Calculated properties

Calculations on interstitial N next to interstitial N in 4H-SiC (space group P63mc) (in its lowest form at each charge) with DFT-r2SCAN (remark: not checked against measurements) yield an algebraically smallest eigenvalue of P_ij, the elastic dipole tensor, in the 0 charge state (positive if the crystal expands) of 9.8 eV, a middle principal value of the elastic dipole tensor P_ij at q = 0 (positive = expands the crystal) of 17.5 eV and a maximum eigenvalue of the elastic dipole tensor P_ij for q = 0 (positive = expansive) of 52.5 eV.
With HISS, we obtain for a chromium-for-boron substitution in zinc-blende BN (net spin 4 μB at charge -1 and 5 μB at charge -2) (remark: such values missed their lab check) a PL FWHM (0 K, hole capture, initial charge -2) of 0.58 eV.